DFT results

Compound; Space group; System; Method; Remark; Result
C; Fd-3m; copper on a lattice site, charge -1, spin 1, about C2v symmetry, nucleus: C with 4 C at 1.53 to 1.55 Å, 3.97 Å from the atom with the most spin, mean of 4 alike; HSE06 hybrid DFT; -; "smallest-magnitude principal value of the ¹³C hyperfine tensor 10.7 MHz; intermediate-magnitude principal value of the ¹³C hyperfine tensor 10.7 MHz; principal ¹³C hyperfine coupling constant of largest magnitude 15.9 MHz; core contribution to A_iso(¹³C) -1.55 MHz"
a-In–Ga–Zn–O with cation ratio In:Ga:Zn = 2:1:2; -; "In atom (bonded to 6 O; 3.02 Å from the defect) at interstitial H (charge -1; as a hydroxyl; nearest metals Ga at 2.4 Å, Zn at 2.4 Å, Zn at 2.6 Å, Zn at 2.7 Å and Zn at 2.9 Å)"; r2SCAN meta-GGA; "such values missed their lab check, which had only other elements; a learned potential made the glass; metals trap two of the electrons, and in HSE06 such forms are almost never as stable as charge +1; includes a lasting rearrangement of the glass; the sign means little, as η is near 1"; "C_Q (e²qQ/h) of ¹¹⁵In 101 MHz; quadrupolar asymmetry parameter η_Q 0.97"
anatase TiO2; -; carbon atom occupying a titanium lattice site; r2SCAN with HSE06 band edges; "the carriers may be the host's own; a charge may not be stable; the host's gap is unsure; the carriers probably lie mostly on the host's atoms"; "(4+/3+) level relative to the valence band maximum 0.75 eV; (4+/3+) level's depth below the conduction band minimum 2.89 eV"
reaction of HO2⁻ with SiF2-Si in aqueous solution (Si-Si bond oxidation, (100)-like edge of a Si10 cage cluster capped with H); -; stepwise oxidative pathway, 1 M etchant, 3 added explicit waters; ωB97M-V/C-PCM//B3LYP-D4; "this method missed its lab check; rough, as its top isn't a saddle"; "effective activation Gibbs energy at 25 °C (maximum rise above the lowest preceding minimum, reactants included) 28.0 kJ mol⁻¹; log10 of the reaction rate per bond in 1/s from the Eyring equation at 25 °C with 1 M etchant 7.9"